DFT results

We ran r²SCAN on LiTlO2 (space group R-3m) and found that its magnetization M is 0.00 Bohr magnetons per atom. We ran r²SCAN on InPd2K2 (space group P2_1/m, No. 11) and found that its magnetization M is 0.00 Bohr magnetons per atom. When VKOBr2 (space group P4/mmm, No. 123) is calculated with r2SCAN+rVV10 (remark: the magnetic order is undecided), the magnetization M is 0.40 Bohr magnetons per atom. When IrBaAs (space group P6_3/mmc, No. 194) is calculated with r2SCAN+rVV10, the magnetization M is 0.00 Bohr magnetons per atom. We ran r²SCAN on Pd2MgLiSb2 (space group P-4m2, No. 115) and found that its magnetization M is 0.00 Bohr magnetons per atom. When In2TeSe2 (space group Cc, No. 9) is calculated with GGA-PBEsol, the magnetization M is 0.00 Bohr magnetons per atom. When NbAuZn (space group F-43m) is calculated with HSE, the magnetization M is 0.00 Bohr magnetons per atom. We ran r²SCAN on Hg3SbS4Cl (space group P6_3mc, No. 186) and found that its magnetization M is 0.00 Bohr magnetons per atom.